Simulation summary

The reaction HfCp(NMe2)3 → Hf(C5H5)(NMe2)2* + NMe2* (HfCp(NMe2)3 = (cyclopentadienyl)tris(dimethylamido)hafnium) at a full inhibitor layer of 3-hexyne (bound by hexyne → C6H9* + ½ H2; 3.2 per nm²), less one molecule per cell, on bare Ru(0001) surface (1.57 nm² cell) was studied in r²SCAN+rVV10, where its Bader charge of the reacting Ru atom at the transition state equals 0.19 e, its Bader charge of the reacting Hf atom at the transition state equals 2.27 e and its Bader charge of the reacting N atom at the transition state equals -1.06 e.